{"formula": "Ba-doped polar orthorhombic Hf0.5Zr0.5O2 (Pca2₁) with Ba on 9.38% of cation sites and charge-compensating vacancies on 4.69% of O sites", "case": "stress-free, one quasi-random Zr15Hf14Ba3O61 cell, single domain, axis 1 the long one and 3 along the polarization as counted from fluorite", "xc": "r2SCAN+rVV10", "remark": "not checked against measurements; a more distorted form of the stress-free polar phase is lower", "piezoelectric tensor component e33 [C m⁻²]": -1.88, "piezoelectric tensor component e31 [C m⁻²]": -0.47, "piezoelectric tensor component e32 [C m⁻²]": -2.43, "piezoelectric tensor component e15 [C m⁻²]": -0.11, "piezoelectric tensor component e24 [C m⁻²]": 0.31}
{"formula": "wurtzite-phase AlN in which 12.5% of the cations are replaced by magnesium and 12.5% by hafnium, with the substituents filling entire cation columns along the polar axis", "case": "stress-free, Al36Mg6Hf6N48 cell, single domain", "xc": "GGA-PBEsol", "remark": "not checked against measurements", "piezoelectric tensor component e33 [C m⁻²]": 2.14, "piezoelectric tensor component e31 [C m⁻²]": -0.75, "piezoelectric tensor component e15 [C m⁻²]": -0.29, "effective piezoelectric stress coefficient e31,f of a clamped film [C m⁻²]": -1.69}
{"formula": "(Mg, Hf)-codoped w-GaN with Mg on 8.33% and Hf on 8.33% of cation sites", "case": "(0001) film at +2% biaxial strain, one quasi-random Ga40Mg4Hf4N48 cell, single domain", "xc": "GGA-PBEsol", "remark": "not checked against measurements", "piezoelectric tensor component e33 [C m⁻²]": 1.57, "piezoelectric tensor component e31 [C m⁻²]": -0.32, "piezoelectric tensor component e15 [C m⁻²]": -0.18, "effective piezoelectric stress coefficient e31,f of a clamped film [C m⁻²]": -0.87}
{"formula": "polar Pca2₁ ZrO2 with cation-site fractions of 6.25% Y and 6.25% Ta", "case": "stress-free, one quasi-random Zr28Y2Ta2O64 cell, single domain, axis 1 the long one and 3 along the polarization as counted from fluorite", "xc": "HSE", "remark": "not checked against measurements", "piezoelectric tensor component e33 [C m⁻²]": -1.43, "piezoelectric tensor component e31 [C m⁻²]": -2.13, "piezoelectric tensor component e32 [C m⁻²]": -1.78, "piezoelectric tensor component e15 [C m⁻²]": -0.33, "piezoelectric tensor component e24 [C m⁻²]": 0.67}
{"formula": "wurtzite AlN containing 33.3 at.% neodymium relative to total cations", "case": "stress-free, one quasi-random Al32Nd16N48 cell, single domain", "xc": "GGA-PBEsol", "remark": "not checked against measurements", "piezoelectric tensor component e33 [C m⁻²]": 1.63, "piezoelectric tensor component e31 [C m⁻²]": -0.84, "piezoelectric tensor component e15 [C m⁻²]": -0.62, "effective piezoelectric stress coefficient e31,f of a clamped film [C m⁻²]": -1.63}
{"formula": "orthorhombic Pca2_1 ZrO2:Y (6.25% of cation sites) with compensating vacancies on 1.56% and additional uncompensated vacancies on 3.12% of the O sites", "case": "stress-free, one quasi-random Zr30Y2O61 cell, single domain, axis 1 the long one and 3 along the polarization as counted from fluorite", "xc": "HSE", "remark": "not checked against measurements", "piezoelectric tensor component e33 [C m⁻²]": -1.37, "piezoelectric tensor component e31 [C m⁻²]": -1.29, "piezoelectric tensor component e32 [C m⁻²]": -1.43, "piezoelectric tensor component e15 [C m⁻²]": -0.18, "piezoelectric tensor component e24 [C m⁻²]": 0.64}
{"formula": "Ga-doped polar orthorhombic ZrO2 (Pca2₁) with Ga on 6.25% of cation sites and charge-compensating vacancies on 1.56% of O sites", "case": "(111) film at +1% biaxial strain, one quasi-random Zr30Ga2O63 cell, single domain, axis 1 the long one and 3 along the polarization as counted from fluorite", "xc": "GGA-PBEsol", "remark": "not checked against measurements", "piezoelectric tensor component e33 [C m⁻²]": -1.18, "piezoelectric tensor component e31 [C m⁻²]": -1.54, "piezoelectric tensor component e32 [C m⁻²]": -1.82, "piezoelectric tensor component e15 [C m⁻²]": -0.26, "piezoelectric tensor component e24 [C m⁻²]": 0.99}
{"formula": "wurtzite GaN containing 4.17 at.% ytterbium relative to total cations", "case": "stress-free, one quasi-random Ga46Yb2N48 cell, single domain", "xc": "r²SCAN", "remark": "not checked against measurements", "piezoelectric tensor component e33 [C m⁻²]": 0.82, "piezoelectric tensor component e31 [C m⁻²]": -0.43, "piezoelectric tensor component e15 [C m⁻²]": -0.29, "effective piezoelectric stress coefficient e31,f of a clamped film [C m⁻²]": -0.65}
{"formula": "(Ca, Zr)-codoped w-Al0.75Sc0.25N with Ca on 2.08% and Zr on 2.08% of cation sites", "case": "stress-free, one quasi-random Al34Sc12ZrCaN48 cell, single domain", "xc": "r²SCAN", "remark": "not checked against measurements", "piezoelectric tensor component e33 [C m⁻²]": 2.15, "piezoelectric tensor component e31 [C m⁻²]": -0.67, "piezoelectric tensor component e15 [C m⁻²]": -0.28, "effective piezoelectric stress coefficient e31,f of a clamped film [C m⁻²]": -1.78}
{"formula": "wurtzite AlN with Be on 16.7% of the cation sites and Sn on 16.7% of the cation sites", "case": "stress-free, one quasi-random Al32Be8Sn8N48 cell, single domain", "xc": "HSE", "remark": "not checked against measurements", "piezoelectric tensor component e33 [C m⁻²]": 1.41, "piezoelectric tensor component e31 [C m⁻²]": -0.55, "piezoelectric tensor component e15 [C m⁻²]": -0.28, "effective piezoelectric stress coefficient e31,f of a clamped film [C m⁻²]": -0.98}
{"formula": "polar orthorhombic (Pca21) HfO2 with La on 6.25% of the cation sites and compensating vacancies on 1.56% of the O sites", "case": "stress-free, one quasi-random Hf30La2O63 cell, single domain, axis 1 the long one and 3 along the polarization as counted from fluorite", "xc": "r²SCAN", "remark": "not checked against measurements", "piezoelectric tensor component e33 [C m⁻²]": -1.35, "piezoelectric tensor component e31 [C m⁻²]": -1.92, "piezoelectric tensor component e32 [C m⁻²]": -1.55, "piezoelectric tensor component e15 [C m⁻²]": -0.39, "piezoelectric tensor component e24 [C m⁻²]": 0.55}
{"formula": "(Ca, Ti)-codoped w-GaN with Ca on 16.7% and Ti on 16.7% of cation sites", "case": "(0001) film at 0% biaxial strain, one quasi-random Ga32Ca8Ti8N48 cell, single domain", "xc": "LDA", "remark": "not checked against measurements", "piezoelectric tensor component e33 [C m⁻²]": 1.28, "piezoelectric tensor component e31 [C m⁻²]": -0.50, "piezoelectric tensor component e15 [C m⁻²]": -0.30, "effective piezoelectric stress coefficient e31,f of a clamped film [C m⁻²]": -1.11}
{"formula": "polar orthorhombic Hf0.5Zr0.5O2 with both Ge substitution (3.12% of cation sites) and uncompensated O-site vacancies (3.12% of O sites)", "case": "stress-free, one quasi-random Zr16Hf15GeO62 cell, single domain, axis 1 the long one and 3 along the polarization as counted from fluorite", "xc": "GGA-PBEsol", "remark": "not checked against measurements", "piezoelectric tensor component e33 [C m⁻²]": -1.48, "piezoelectric tensor component e31 [C m⁻²]": -1.51, "piezoelectric tensor component e32 [C m⁻²]": -1.74, "piezoelectric tensor component e15 [C m⁻²]": -0.22, "piezoelectric tensor component e24 [C m⁻²]": 0.71}
{"formula": "wurtzite ZnO with Mg on 16.7% of the cation sites", "case": "stress-free, one quasi-random Zn40Mg8O48 cell, single domain", "xc": "r2SCAN+rVV10", "remark": "not checked against measurements", "piezoelectric tensor component e33 [C m⁻²]": 1.38, "piezoelectric tensor component e31 [C m⁻²]": -0.66, "piezoelectric tensor component e15 [C m⁻²]": -0.51, "effective piezoelectric stress coefficient e31,f of a clamped film [C m⁻²]": -1.41}
{"formula": "wurtzite GaN containing 41.7 at.% scandium relative to total cations", "case": "(0001) film at +1% biaxial strain, one quasi-random Ga28Sc20N48 cell, single domain", "xc": "r²SCAN", "remark": "not checked against measurements", "piezoelectric tensor component e33 [C m⁻²]": 2.28, "piezoelectric tensor component e31 [C m⁻²]": -0.50, "piezoelectric tensor component e15 [C m⁻²]": -0.16, "effective piezoelectric stress coefficient e31,f of a clamped film [C m⁻²]": -2.05}
{"formula": "AlN (wurtzite), Ge content 12.5% of cation sites, compensating cation vacancies 4.17% of cation sites", "case": "stress-free, one quasi-random Al40Ge6N48 cell, single domain", "xc": "r²SCAN", "remark": "not checked against measurements", "piezoelectric tensor component e33 [C m⁻²]": 1.41, "piezoelectric tensor component e31 [C m⁻²]": -0.52, "piezoelectric tensor component e15 [C m⁻²]": -0.31, "effective piezoelectric stress coefficient e31,f of a clamped film [C m⁻²]": -0.90}
{"formula": "polar Pca2₁ HfO2 with cation-site fractions of 6.25% La and 6.25% Ta", "case": "(001) film at 0% biaxial strain, one quasi-random Hf28La2Ta2O64 cell, single domain, axis 1 the long one and 3 along the polarization as counted from fluorite", "xc": "GGA-PBEsol", "remark": "not checked against measurements", "piezoelectric tensor component e33 [C m⁻²]": -1.47, "piezoelectric tensor component e31 [C m⁻²]": -1.75, "piezoelectric tensor component e32 [C m⁻²]": -1.38, "piezoelectric tensor component e15 [C m⁻²]": -0.24, "piezoelectric tensor component e24 [C m⁻²]": 0.71}
{"formula": "polar Pca2₁ phase of Hf0.5Zr0.5O2 with 6.25 cat.% Ge", "case": "(001) film at +2% biaxial strain, one quasi-random Hf15Zr15Ge2O64 cell, single domain, axis 1 the long one and 3 along the polarization as counted from fluorite", "xc": "GGA-PBEsol", "remark": "not checked against measurements", "piezoelectric tensor component e33 [C m⁻²]": -2.32, "piezoelectric tensor component e31 [C m⁻²]": -3.42, "piezoelectric tensor component e32 [C m⁻²]": -1.92, "piezoelectric tensor component e15 [C m⁻²]": -0.70, "piezoelectric tensor component e24 [C m⁻²]": 0.62}
{"formula": "polar orthorhombic (Pca21) ZrO2 with Ti on 12.5% of the cation sites", "case": "stress-free, one quasi-random Zr28Ti4O64 cell, single domain, axis 1 the long one and 3 along the polarization as counted from fluorite", "xc": "GGA-PBEsol", "remark": "not checked against measurements", "piezoelectric tensor component e33 [C m⁻²]": -2.51, "piezoelectric tensor component e31 [C m⁻²]": -3.72, "piezoelectric tensor component e32 [C m⁻²]": -2.91, "piezoelectric tensor component e15 [C m⁻²]": -0.55, "piezoelectric tensor component e24 [C m⁻²]": 0.75}
{"formula": "(Zn, Zr)-codoped w-GaN with Zn on 16.7% and Zr on 16.7% of cation sites", "case": "stress-free, one quasi-random Ga32Zn8Zr8N48 cell, single domain", "xc": "HSE", "remark": "not checked against measurements", "piezoelectric tensor component e33 [C m⁻²]": 1.69, "piezoelectric tensor component e31 [C m⁻²]": -0.49, "piezoelectric tensor component e15 [C m⁻²]": -0.26, "effective piezoelectric stress coefficient e31,f of a clamped film [C m⁻²]": -1.21}
{"formula": "(Zn, Zr)-codoped w-AlN with Zn on 12.5% and Zr on 12.5% of cation sites", "case": "stress-free, one quasi-random Al36Zn6Zr6N48 cell, single domain", "xc": "r2SCAN+rVV10", "remark": "not checked against measurements", "piezoelectric tensor component e33 [C m⁻²]": 2.17, "piezoelectric tensor component e31 [C m⁻²]": -0.76, "piezoelectric tensor component e15 [C m⁻²]": -0.30, "effective piezoelectric stress coefficient e31,f of a clamped film [C m⁻²]": -1.71}
{"formula": "polar orthorhombic (Pca21) Hf0.5Zr0.5O2 with Se on 3.12% of the anion sites", "case": "stress-free, one quasi-random Hf16Zr16O62Se2 cell, single domain, axis 1 the long one and 3 along the polarization as counted from fluorite", "xc": "HSE", "remark": "not checked against measurements", "piezoelectric tensor component e33 [C m⁻²]": -1.48, "piezoelectric tensor component e31 [C m⁻²]": -1.68, "piezoelectric tensor component e32 [C m⁻²]": -1.98, "piezoelectric tensor component e15 [C m⁻²]": -0.33, "piezoelectric tensor component e24 [C m⁻²]": 0.52}
{"formula": "wurtzite Al0.83Sc0.17N containing 12.5 at.% gadolinium relative to total cations", "case": "stress-free, one quasi-random Al34Sc8Gd6N48 cell, single domain", "xc": "HSE", "remark": "not checked against measurements", "piezoelectric tensor component e33 [C m⁻²]": 2.17, "piezoelectric tensor component e31 [C m⁻²]": -0.70, "piezoelectric tensor component e15 [C m⁻²]": -0.31, "effective piezoelectric stress coefficient e31,f of a clamped film [C m⁻²]": -1.85}
{"formula": "wurtzite Ga0.75Sc0.25N containing 50 at.% aluminum relative to total cations", "case": "stress-free, one quasi-random Al24Sc12Ga12N48 cell, single domain", "xc": "HSE", "remark": "not checked against measurements", "piezoelectric tensor component e33 [C m⁻²]": 1.98, "piezoelectric tensor component e31 [C m⁻²]": -0.63, "piezoelectric tensor component e15 [C m⁻²]": -0.27, "effective piezoelectric stress coefficient e31,f of a clamped film [C m⁻²]": -1.59}